First-principles data

TaSb₂ in C2/m was studied in r2SCAN, where its heat of formation equals -0.18 eV/atom.
Within r2SCAN, a (311) slab of cubic Laves phase SrRh₂ is found to have a surface energy γ of 1.30 J m⁻².